According to r²SCAN, Cu4Ge2Se3S3 [Pmm2] (periodic 2/2 multilayer) has an average distance from Se to its 4 nearest neighbors of 2.406 Å.